Simulation summary

We ran r²SCAN+rVV10 on monoclinic (P21/c) ZrO2 with Ti on 12.5% of the cation sites (clamped to the polar phase's (111) plane at 0% biaxial strain, in its own lowest orientation, one quasi-random Zr28Ti4O64 cell) (remark: the monoclinic phase is strongly distorted) and found that its mean Bader charge of Ti is 2.36 e, its mean Bader charge of Zr is 2.69 e and its mean Bader charge of O is -1.32 e.
When the band of the bend of SiH bonded to Si (mixed with the bend of SiH bonded to three Si; one mode per cell) at the reacting site after the step SiH2Cl* → SiH* + HCl(g) (at two bonded surface atoms (Si-SiH2Cl and Si-H)) on Si(110) covered with hydrogen except at the reacting site (cell covering 1.3 square nanometres) is calculated with DFT (PBEsol) (remark: not checked against measurements; the product may have lower forms; rough, from few k-points), the infrared intensity (per cell, summed over both in-plane directions) is 110 km/mol.
When a complex of H at an interstitial site and N at the O position in anatase (TiO2) (charge 0, atom: O with 3 Ti at 1.89 to 2.01 Å, 3.0 Å from the defect) is calculated with r²SCAN ΔSCF (remark: such values missed their lab check), the core-level O 1s binding-energy shift (relative to the perfect crystal) is 0.10 eV, the initial-state part of the O 1s shift (relative to the perfect crystal) is 0.08 eV and the final-state (screening) part of the O 1s shift (relative to the perfect crystal) is 0.02 eV.
When a Ga atom (bonded to 1 H at 1.88 Å and 4 N at 1.97 to 2.00 Å; bonded to the added H; 4.0 Å into the GaN from the interface at the N face (000-1) of GaN) at interstitial H (charge -1; 4.6 Å into the GaN from the interface at the N face (000-1) of GaN) in a stack of SiO2/GaN (polar faces) is calculated with hybrid DFT (HSE06) (remark: one small model of the interface), the intrinsic-atomic-orbital (IAO) charge of Ga (ground state) is 0.84 e.
When the gas-phase dissociative ionization e⁻ + 4-ClC6H4NH2 → C6H6N⁺ (SMILES Nc1cc[c]cc1) + Cl + 2 e⁻ (parent molecule: 4-chloroaniline) is calculated with B2GP-PLYP-D3(BJ)//ωB97X-D3(BJ) (remark: this method's mean absolute error is over its lab check's limit), the thermochemical threshold energy at 0 K is 11.83 eV.
When the reaction [C4H9S]* + HfCpCl3 → Cl* + [C4H9S]Hf(C5H5)Cl2 (HfCpCl3 = trichloro(cyclopentadienyl)hafnium) at a full inhibitor layer of butanethiol (bound by BuSH → C4H9S* + ½ H2; 6.1 per nm²), less one molecule per cell, on clean (111) surface of copper (at a gas pressure of 10 Pa, in a 1.48 nm² simulation cell) is calculated with transition-state theory on rev-vdW-DF2//r²SCAN+rVV10 (remark: not checked against measurements; from a constrained structure, not a true saddle; the top may be a constrained point on the way into the layer; with estimated vibrations), the Arrhenius activation energy of the reaction from the adsorbed state (250 °C) is 2.09 eV, the log10 of the rate constant of the reaction from the adsorbed state in s⁻¹ (250 °C) is -7.4 and the log10 of the reaction probability per collision (250 °C) is -21.5.
We ran r²SCAN+rVV10 on the removal of one surface atom as InF3(g) on fluorinated bixbyite In2O3(111), with 3.4 bridging F per nm², after adsorbing 2.3 HF per nm² (1.78 nm² cell) (remark: not checked against measurements; a rebuilt layer, which a real surface needn't reach; an upper bound) and found that its removal energy (at the easiest site found, with any ligands taken from the surface) is 5.16 eV.
We ran r²SCAN + one-dimensional multiphonon theory with HSE06 coupling on As on N's site in beta-Si3N4 (P63/m) (on the N site with 3 Si neighbours at a mean 1.74 Å, net spin 1 μB at charge -3 and 0 μB at charge -4) (remark: it has rearranged away from the named sites; one charge is never the lowest (negative U); an unsure charge correction; the repulsion is overstated; such values missed their lab check badly, and real capture can be far faster) and found that its direct multiphonon capture cross-section at 300 K (electron capture at charge -3) is 2.1e-21 cm².
We ran ωB97X-D3(BJ) on gaseous FeCp(SiH3)(CO) (name: carbonyl(cyclopentadienyl)(silyl)iron) and found that its Hirshfeld charge on the Fe atom is 0.10 e, its Hirshfeld charge on the cyclopentadienyl ligand is 0.04 e, its Hirshfeld charge on the silyl ligand is -0.11 e, its Hirshfeld charge on the carbonyl ligand is -0.02 e, its Hirshfeld spin population on the Fe atom is 2.03 and its Hirshfeld spin population on the cyclopentadienyl ligand is 0.06.
We ran LAK on r²SCAN geometries on an O atom (neighbours Ga at 1.95 Å (which has 4 O), In at 2.08 Å (6 O), In at 2.12 Å (5 O), Zn at 2.43 Å (4 O); 2.47 Å from the defect) at interstitial H (charge -1; as H on metal; nearest metals Zn at 1.7 Å, Ga at 1.7 Å, Zn at 2.9 Å, Zn at 3.0 Å and In at 3.3 Å) in amorphous In-Ga-Zn oxide (In:Ga:Zn = 1:1:2) (remark: such values missed their lab check; a learned potential made the glass; usually not the lowest form at this charge; includes a lasting rearrangement of the glass) and found that its quadrupole coupling C_Q of ¹⁷O is 3.02 MHz and its field-gradient asymmetry η is 0.52.
We ran r²SCAN+rVV10 on a Pca2_1 Hf0.5Zr0.5O2 (110) slab in vacuum (8 cation layers) (P ∥ c, alternating Hf/Zr planes, 1×2 cell, clean) (remark: not checked against measurements; the k-mesh can miss a band edge) and found that its electron affinity (from the bulk band edge, mean of both faces) is 1.57 eV.
When LuSi (Cmcm) is calculated with DFT (r2SCAN) (remark: not checked against measurements), the Schottky defect formation energy per formula unit (defects far apart) is 4.22 eV, the antisite pair formation energy (defects far apart) is 7.46 eV, the Lu Frenkel pair formation energy (defects far apart) is 8.88 eV and the Si Frenkel pair formation energy (defects far apart) is 5.62 eV.
We ran r²SCAN+rVV10 on polar Pca2₁ orthorhombic ZrO2 (at the equilibrium lattice parameters) and found that its effective coordination number of Zr is 6.8, its mean bond length of Zr is 2.147 Å, its effective coordination number of O is 3.4 and its mean bond length of O is 2.145 Å.
When a surface Ru atom (bonded to 6 Al and 4 Ru, and to 2 I and Ti of the adsorbate; 0.4 Å above the adsorbate-free surface's top heavy atom) beside intact adsorbed TiI4 on pristine RuAl (110) facet (areal coverage of 1.00 per square nanometer) is calculated with RPBE ΔSCF on r²SCAN+rVV10 geometries (remark: its lab check passed, but had no case like this; partly dissociated, with a bond stretched by over 18%; its calibration, in a metal, may not carry over; at best metastable, as a reacted form is lower), the core-level Ru 3d5/2 binding energy (from the Fermi level, calibrated to one measured line) is 279.07 eV.
We ran r²SCAN-D4//ωB97X-D3(BJ) on the gas-phase dissociative electron attachment e⁻ + Te(SiH3)Cl → Te(SiH3) + Cl⁻ (remark: not checked against measurements) and found that its thermochemical threshold energy at 0 K is -1.07 eV.
When Si3Ge (space group P-4m2) in which Ga replaces 1.04% of the Si atoms (3.8×10²⁰ cm⁻³) (ordered alloy, periodic array of neutral dopants, site beside 2 Si and 2 Ge, at the undoped r2SCAN lattice, site symmetry mm2, no spin-orbit coupling) is calculated with TASK on r²SCAN geometries (remark: not checked against measurements; another form is close in energy, and other methods may prefer it), the band velocity relative to the undoped band's (corrected for the array's band folding, at the Fermi surface) is 0.98, the spectral weight kept by the unfolded band (at the Fermi surface) is 91 %, the share of the band on Ga (at the Fermi surface) is 3.5 % and the share of the band on the replaced atom before doping (at the Fermi surface) is 0.7 %.